thermal Mo ALD on Mo(110) with [MoO2(acac)2] as precursor and H2O2 as co-reactant, doses: 10 Pa for 2 s then 100 Pa for 10 s, with 5 s purges, acac: acetylacetonate
functional: a mean-field microkinetic model on rev-vdW-DF2 (worse than guessing on published processes)
remark: this model missed its lab check; the model has no sink for the precursor's carbon, so any that stays limits growth; saturation is unsure, as dense layers rebuild the surface; no growth of Mo, with solid MoO2 favoured; that may be false, as this functional puts deposition too far uphill
net growth per cycle (GPC) of Mo at 200 °C: 0.00 atoms/nm²
net growth per cycle (GPC) of Mo at 300 °C: 0.00 atoms/nm²
net growth per cycle (GPC) of Mo at 400 °C: 0.00 atoms/nm²

thermal ALD process for Mo3Si with MoI4 as the first precursor and SiH2Cl2 as the second reactant on Si-terminated Mo3Si(110), doses: 10 Pa for 2 s then 100 Pa for 10 s, with 5 s purges
functional: a mean-field microkinetic model on optB88-vdW//rev-vdW-DF2 (worse than guessing on published processes)
remark: this model missed its lab check; growth from the precursor alone may be false; some by-products' volatility is assumed; self-limited growth, off the film's composition
net growth per cycle (GPC) of Mo at 100 °C: 5.4 atoms/nm²
net growth per cycle (GPC) of Si at 100 °C: 11 atoms/nm²